## reaction Si(CH₂CH₂CF₃)(CH₃)₂-OSiH₃ + HF₂⁻ (aqueous Si–O cleavage, cluster model for silylated oxides or low-k films), extra explicit waters: 3, etchant: 1 M, mechanism: associative
ωB97M-V/SMD//B3LYP-D4 results
remark: this method missed its lab check; the change with temperature is unreliable
Gibbs energy barrier at 80 °C (largest rise from the reactants or any minimum reached first): 95.3 kJ/mol
log10 of the Eyring rate per bond in s⁻¹ (80 °C, 1 mol/L of etchant): -1.2